Simulation summary

TiNb₂Ga₃ (space group Cmmm) | WC (remark: doubtful: it includes the strain energy of another functional's geometry) | formation energy: -0.37 eV per atom
Ba₂ScBiO₂Te₃ (space group Cm) | MACE-MPA-0 (machine-learned potential) | formation energy: -1.81 eV per atom
ordered In₁.₅Al₀.₅O₃ (space group Cmc2₁) | MACE-MPA-0 (machine-learned potential) | formation energy: -2.01 eV per atom
Zn₄HgS₄Te (space group Cm) | PBEsol | formation energy: -0.58 eV per atom
BeTiIrGa (space group F4̄3m) | PET-OMAD-S (machine-learned potential) | formation energy: -0.48 eV per atom
P4SiSe8 (space group F-43m) | MS-B86bl | formation energy: 0.07 eV per atom
Ca₄ZnCu₅Sn₂ (space group Amm2) | r²SCAN | formation energy: -0.29 eV per atom
MgCo2O3 (space group Cmmm) | HSE06 (remark: doubtful: it includes the strain energy of another functional's geometry) | formation energy: -1.41 eV per atom
Nb3WO6 (space group R3) | mBEEF (remark: doubtful: it includes the strain energy of another functional's geometry) | formation energy: -2.09 eV per atom
LaRuSi2 (space group Cmcm) | PET-OMat-S (machine-learned potential) | formation energy: -0.71 eV per atom
Cr₂Au₅Si (space group Pbam) | PET-OMat-S (machine-learned potential) (remark: not the ground state) | formation energy: 0.09 eV per atom
Cd4Sn2S3Se3 (space group Cm) | TM (remark: doubtful: it includes the strain energy of another functional's geometry) | formation energy: -0.52 eV per atom